First-principles data

r²SCAN, against HSE06's band edges predicts that H at an interstitial site in MgHgZn$_2$S$_4$ (I$\bar{4}$2m) has a depth of the donor charge transition level from the CBM of 0.45 eV, a depth of the deepest CTL from the closest band edge of 0.45 eV, an acceptor charge transition level referenced to the VBM of 2.23 eV and an E$_f$(H_i⁺, E$_F$ = E$_{VBM}$) of -0.06 eV.
DFT (r2SCAN) gives Ba$_3$Lu$_4$O$_9$ (R3) an E$_f$ of -3.47 eV atom⁻¹.
DFT (r2SCAN) gives HfTa$_4$Mo$_5$ (P4/mmm) a particle elongation (Gibbs–Wulff construction) of 1, a Wulff shape flatness of 1.07, a ⟨γ⟩_Wulff of 2.75 J m⁻², an E$_{form}$ (5 nm NP) of 0.225 eV atom⁻¹ and a sphericity of the Wulff shape of 0.95.
DFT (r2SCAN) predicts that the Hf$_2$Ga$_3$Al(130) surface (Cmmm) has a surface energy σ of 1.64 J m⁻².
DFT (r2SCAN) gives Cs4ZnP2 (R-3m) a bulk modulus B of 14 GPa.
hybrid DFT (HSE06) predicts that SnSb$_2$Te$_4$ (R$\bar{3}$m) has a theoretical minimum direct band gap of 0.25 eV.
DFT (r2SCAN) gives FeCu$_3$Al$_6$ (P3m1) a mass per unit volume of 4.73 g cm⁻³, an E$_{hull}$ (compound itself excluded from the hull) of 19 meV atom⁻¹, a cohesive energy (E$_{coh}$) of 4.02 eV atom⁻¹ and a D(E$_F$) of 0.25 per eV per atom.
r²SCAN+U gives the Na$_3$MoO$_4$(010) surface (Pmn2$_1$) a H$_2$O adsorption energy at a metal or metalloid cation site of -0.82 eV, a NH$_3$ adsorption energy at a metal or metalloid cation site of -0.62 eV and a ΔΔE_ads(H$_2$O − NH$_3$) at a metal/metalloid ion site of -0.20 eV.
r²SCAN+U+rVV10 predicts that CuCrO$_4$ (Cmcm) has a largest atomic magnetic moment of 0.73 Bohr magnetons, a saturation magnetic polarisation J$_s$ of 0.00 T and an energy of the lowest non-ferromagnetic order relative to the ferromagnetic state of -2 meV per magnetic atom.
an optimally tuned hybrid with spin-orbit coupling gives stannite Cu$_2$CdSnS$_4$ a theoretical electronic band gap of 1.16 eV. In experiments on Cu2CdSnS4 (I-42m), the band gap is 1.29 eV (stannite, direct).
DD-RSH-CAM gives DyAsTe (Pnma) (remark: 4f levels left out) a theoretical DD-RSH-CAM band gap of 0.47 eV.
DFT (r2SCAN) gives the Cs$_5$AsS$_4$Cl$_2$(120) surface (Amm2) (remark: perhaps lowered by a distortion) a surface energy σ of 0.19 J m⁻².